First-principles data

BEEF-vdW on rescaled rev-vdW-DF2 geometries gives a layer of atomic F on the Si-terminated C54-TiSi2(111) surface (axes a < b < c, 10.3 F atoms/nm²) (remark: the same calculation in rev-vdW-DF2 missed its lab check on pure metals; the clean surface is partly reconstructed; the layer reconstructs the surface, and other reconstructions may be lower) a mean adsorption energy per F atom (F taken from gaseous HF minus ½ H2, negative if exothermic) of -1.28 eV. rev-vdW-DF2 gives a layer of atomic F on the Mo(110) surface (5.3 F atoms per nm²) (remark: this method missed its lab check on pure metals) a mean adsorption energy per F atom (F taken from gaseous HF minus ½ H2, negative if exothermic) of -1.41 eV.